Computed values

r2SCAN+rVV10 predicts that a-ZnO–In₂O₃–ZrO₂–Ga₂O₃ (42.8 mol% ZnO, 18.9 mol% In₂O₃, 31.4 mol% ZrO₂, 6.9 mol% Ga₂O₃) (remark: a learned potential made the glass) has an isochoric specific heat capacity from harmonic phonons at 100 K of 0.194 kJ/(kg K), an isochoric specific heat capacity from harmonic phonons at 150 K of 0.284 kJ/(kg K), an isochoric specific heat capacity from harmonic phonons at 200 K of 0.352 kJ/(kg K), an isochoric specific heat capacity from harmonic phonons at 250 K of 0.401 kJ/(kg K), an isochoric specific heat capacity from harmonic phonons at 300 K of 0.436 kJ/(kg K) and an isochoric specific heat capacity from harmonic phonons at 400 K of 0.479 kJ/(kg K).
r2SCAN+rVV10 gives a-Ge₁₃Sb₃₂Te₅₅ (at.%) (remark: a learned potential made the glass) an isochoric specific heat capacity from harmonic phonons at 100 K of 0.175 kJ/(kg K), an isochoric specific heat capacity from harmonic phonons at 150 K of 0.193 kJ/(kg K), an isochoric specific heat capacity from harmonic phonons at 200 K of 0.200 kJ/(kg K), an isochoric specific heat capacity from harmonic phonons at 250 K of 0.204 kJ/(kg K), an isochoric specific heat capacity from harmonic phonons at 300 K of 0.206 kJ/(kg K) and an isochoric specific heat capacity from harmonic phonons at 400 K of 0.208 kJ/(kg K).
r2SCAN+rVV10 gives a-Si₃₃Se₆₇ (at.%) (remark: a learned potential made the glass) an isochoric specific heat capacity from harmonic phonons at 100 K of 0.224 kJ/(kg K), an isochoric specific heat capacity from harmonic phonons at 150 K of 0.279 kJ/(kg K), an isochoric specific heat capacity from harmonic phonons at 200 K of 0.316 kJ/(kg K), an isochoric specific heat capacity from harmonic phonons at 250 K of 0.340 kJ/(kg K), an isochoric specific heat capacity from harmonic phonons at 300 K of 0.356 kJ/(kg K) and an isochoric specific heat capacity from harmonic phonons at 400 K of 0.374 kJ/(kg K).
r2SCAN+rVV10 gives amorphous Si53B25Sr22 oxynitride with 42% N (remark: a learned potential made the glass) an isochoric specific heat capacity from harmonic phonons at 100 K of 0.234 kJ/(kg K), an isochoric specific heat capacity from harmonic phonons at 150 K of 0.355 kJ/(kg K), an isochoric specific heat capacity from harmonic phonons at 200 K of 0.458 kJ/(kg K), an isochoric specific heat capacity from harmonic phonons at 250 K of 0.545 kJ/(kg K), an isochoric specific heat capacity from harmonic phonons at 300 K of 0.618 kJ/(kg K) and an isochoric specific heat capacity from harmonic phonons at 400 K of 0.730 kJ/(kg K).
r2SCAN+rVV10 gives amorphous Si19In14As7Se60 (remark: a learned potential made the glass) an isochoric specific heat capacity from harmonic phonons at 500 K of 0.326 kJ/(kg K) and an isochoric specific heat capacity from harmonic phonons at 600 K of 0.329 kJ/(kg K).
r2SCAN+rVV10 gives amorphous Si46S40Te14 (remark: a learned potential made the glass) an isochoric specific heat capacity from harmonic phonons at 100 K of 0.254 kJ/(kg K), an isochoric specific heat capacity from harmonic phonons at 150 K of 0.342 kJ/(kg K), an isochoric specific heat capacity from harmonic phonons at 200 K of 0.406 kJ/(kg K), an isochoric specific heat capacity from harmonic phonons at 250 K of 0.450 kJ/(kg K), an isochoric specific heat capacity from harmonic phonons at 300 K of 0.480 kJ/(kg K) and an isochoric specific heat capacity from harmonic phonons at 400 K of 0.515 kJ/(kg K).
r2SCAN+rVV10 predicts that amorphous Al61Nb39 oxide (remark: a learned potential made the glass) has an isochoric specific heat capacity from harmonic phonons at 100 K of 0.201 kJ/(kg K), an isochoric specific heat capacity from harmonic phonons at 150 K of 0.332 kJ/(kg K), an isochoric specific heat capacity from harmonic phonons at 200 K of 0.441 kJ/(kg K), an isochoric specific heat capacity from harmonic phonons at 250 K of 0.528 kJ/(kg K), an isochoric specific heat capacity from harmonic phonons at 300 K of 0.595 kJ/(kg K) and an isochoric specific heat capacity from harmonic phonons at 400 K of 0.686 kJ/(kg K).
r2SCAN+rVV10 predicts that a-C₉₄Si₆ (mass density 2.103 g cm⁻³) (remark: a learned potential made the glass) has an isochoric specific heat capacity from harmonic phonons at 500 K of 1.23 kJ/(kg K) and an isochoric specific heat capacity from harmonic phonons at 600 K of 1.38 kJ/(kg K).
r2SCAN+rVV10 gives a-Si₇₇B₁₈C₅ (mass density 2.479 g cm⁻³) (remark: a learned potential made the glass) an isochoric specific heat capacity from harmonic phonons at 100 K of 0.296 kJ/(kg K), an isochoric specific heat capacity from harmonic phonons at 150 K of 0.472 kJ/(kg K), an isochoric specific heat capacity from harmonic phonons at 200 K of 0.607 kJ/(kg K), an isochoric specific heat capacity from harmonic phonons at 250 K of 0.706 kJ/(kg K), an isochoric specific heat capacity from harmonic phonons at 300 K of 0.777 kJ/(kg K) and an isochoric specific heat capacity from harmonic phonons at 400 K of 0.867 kJ/(kg K).
r2SCAN+rVV10 predicts that a-Al₂O₃–ZrO₂–HfO₂ (46 mol% Al₂O₃, 39.4 mol% ZrO₂, 14.6 mol% HfO₂) (remark: a learned potential made the glass) has an isochoric specific heat capacity from harmonic phonons at 100 K of 0.173 kJ/(kg K), an isochoric specific heat capacity from harmonic phonons at 150 K of 0.291 kJ/(kg K), an isochoric specific heat capacity from harmonic phonons at 200 K of 0.392 kJ/(kg K), an isochoric specific heat capacity from harmonic phonons at 250 K of 0.472 kJ/(kg K), an isochoric specific heat capacity from harmonic phonons at 300 K of 0.533 kJ/(kg K) and an isochoric specific heat capacity from harmonic phonons at 400 K of 0.616 kJ/(kg K).
r2SCAN+rVV10 gives a-Ge₁₇Te₆₃Se₂₀ (at.%) (remark: a learned potential made the glass) an isochoric specific heat capacity from harmonic phonons at 100 K of 0.180 kJ/(kg K), an isochoric specific heat capacity from harmonic phonons at 150 K of 0.203 kJ/(kg K), an isochoric specific heat capacity from harmonic phonons at 200 K of 0.214 kJ/(kg K), an isochoric specific heat capacity from harmonic phonons at 250 K of 0.219 kJ/(kg K), an isochoric specific heat capacity from harmonic phonons at 300 K of 0.222 kJ/(kg K) and an isochoric specific heat capacity from harmonic phonons at 400 K of 0.225 kJ/(kg K).
r2SCAN+rVV10 gives a-In₁₉Te₈₁ (at.%) (remark: a learned potential made the glass) an isochoric specific heat capacity from harmonic phonons at 500 K of 0.198 kJ/(kg K) and an isochoric specific heat capacity from harmonic phonons at 600 K of 0.198 kJ/(kg K).